{"formula": "amorphous InGaZnO4 of low density (5.24 g/cm³)", "case": "Ga atom (neighbours O at 1.89, 1.92 and 2.02 Å; H at 1.53 Å; nearest metal In at 3.04 Å; 1.53 Å from the defect) at interstitial H (charge -1; as H on metal; nearest metals Ga at 1.5 Å, Ga at 2.8 Å, Zn at 3.0 Å, Ga at 3.1 Å and Zn at 3.7 Å)", "xc": "r2SCAN meta-GGA", "remark": "such values missed their lab check; a learned potential made the glass; usually not the lowest form at this charge; the sign means little, as η is near 1", "NQCC C_Q for Ga-71 [MHz]": -46.4, "quadrupolar asymmetry": 0.92}